First-principles data

r2SCAN on r2SCAN+rVV10 geometries run on hydroxyl-covered monoclinic HfO2(-111) with OH densities of 2.3 nm⁻² (terminal) and 2.3 nm⁻² (bridging), intact adsorbed Ru(EtCp)2, at a coverage of 0.76/nm² finished: ΔVL on adsorption with respect to the adsorbate-free substrate = -0.42 eV